Simulation summary

r2SCAN+rVV10 predicts that TlAgLaCl5 (C2/c) has a main component V_zz of the EFG tensor at Tl of 9.82 ×10²¹ V/m², an asymmetry parameter of the electric field gradient at Tl of 0.59, a main component V_zz of the EFG tensor at Ag of -5.37 ×10²¹ V/m², an asymmetry parameter of the electric field gradient at Ag of 0.27, a main component V_zz of the EFG tensor at La of -6.54 ×10²¹ V/m² and an asymmetry parameter of the electric field gradient at La of 0.72.
r2SCAN predicts that ZnSbAsO6 (P-31c) has a main component V_zz of the EFG tensor at O of -12.6 ×10²¹ V/m², an asymmetry parameter of the electric field gradient at O of 0.48, a magnitude of the O quadrupole coupling constant of 7.82 MHz and a frequency of the uppermost O NQR line of 2.25 MHz.